According to r2SCAN, an O atom (bonded to 2 In and 2 Zn; 2.51 Å from the defect) at an O vacancy holding two H (charge +2; as one H on metal and a hydroxyl; the missing O was bonded to 2 In and 2 Zn; nearest metals In at 1.9 Å, In at 2.1 Å, Zn at 2.4 Å, Zn at 3.1 Å and Ga at 3.6 Å) in amorphous InGaZnO4 with a low mass density of 5.53 g cm⁻³ (remark: such values missed their lab check; a learned potential made the glass) has a nuclear quadrupole coupling constant C_Q of ¹⁷O of -2.40 MHz and a η (EFG) of 0.71.